{"compound": "freestanding (101)-oriented Hf0.5Zr0.5O2 thin film 6 cation layers thick, cut from the ferroelectric orthorhombic Pca2_1 phase", "system": "c-axis polarization, alternating hafnium and zirconium planes, uncovered surfaces", "method": "r2SCAN+rVV10", "remark": "not checked against measurements; it may have no barrier to the lower form; only metastable", "E_vac(P+ face) − E_vac(P− face) [eV]": -0.90}